Computed values

Within Tersoff (force field), Ge3Si5 (space group Cmm2) (+0.8% uniaxial strain along [010]) is found to have a lowest optical phonon frequency at Γ (imaginary shown as negative) of 173.1 1/cm.
Within PBEsol, Ga₂V (space group No. 181) is found to have a lowest optical phonon frequency at Γ (imaginary shown as negative) of 34.76 1/cm.
AuLi₂P (space group No. 194) (biaxially strained by +2.4% in the (0001) plane) was studied in PBEsol, where its lowest optical phonon frequency at Γ (imaginary shown as negative) equals 31.34 1/cm.
Within PET-OMAD-S (machine-learned potential), MoWO₆ (space group No. 65) is found to have a lowest optical phonon frequency at Γ (imaginary shown as negative) of -280.7 1/cm.
TeMoO₆ (space group No. 99) was studied in SevenNet-0 (machine-learned potential), where its lowest optical phonon frequency at Γ (imaginary shown as negative) equals -116.5 1/cm.
Zn₂CdMgS₄ (space group No. 156) (biaxially strained by +0.5% in the (0001) plane) was studied in PBEsol, where its lowest optical phonon frequency at Γ (imaginary shown as negative) equals 37.84 1/cm, its average electronic part of the relative permittivity equals 5.530 and its static refractive index n(0) averaged over directions equals 2.352.
Pd₅Ca (space group No. 191) was studied in PBEsol, where its lowest optical phonon frequency at Γ (imaginary shown as negative) equals 51.05 1/cm.
Within MACE-MPA-0 (machine-learned potential), OsCaO₂S (space group No. 123) (remark: doubtful: it relaxed to a cell whose proportions differ from the given one's by over 8%) is found to have a lowest optical phonon frequency at Γ (imaginary shown as negative) of -160.4 1/cm.
Within MACE-MPA-0+D3(BJ) (machine-learned potential), ScGaMgO₄ (space group No. 74) is found to have a lowest optical phonon frequency at Γ (imaginary shown as negative) of 112.9 1/cm.
Within PBEsol, Pd₂BaPSb (space group No. 99) is found to have a lowest optical phonon frequency at Γ (imaginary shown as negative) of 78.83 1/cm.
Within PBE+D3(BJ), GaInSSe (space group No. 160) (biaxially strained by +0.8% in the (0001) plane) is found to have a lowest optical phonon frequency at Γ (imaginary shown as negative) of 50.64 1/cm.
InB3Sb4 (space group P-43m) was studied in PET-MAD-S 1.6 (machine-learned potential), where its lowest optical phonon frequency at Γ (imaginary shown as negative) equals 77.25 1/cm.